r2SCAN meta-GGA predicts that the (010) surface of AgGaSeS (Cc) (ending in AgSe over Ga) has a computed E_gap at the surface of 1.20 eV.